DFT results

a-SiO2 (4.1 OH/nm²), reaction O-H* + MoO2Cl2 → O-MoO2Cl* + HCl at a full inhibitor layer of (dimethylamino)trimethylsilane (bound by SiMe3(NMe2) + H* → SiC3H9* + C2H7N; 2.8 per nm²), less one molecule per cell,, supercell area 1.45 nm², p_gas = 10 Pa by transition-state theory on r2SCAN+rVV10 (remark: not checked against measurements; one patch of a glass that a learned potential made; the slab has a lower form; with estimated vibrations) => log10 of the first-order rate constant for desorption of the gaseous product in s⁻¹ at 400 °C 12.4, log10 of the probability of reaction per gas-surface collision at 400 °C -6.3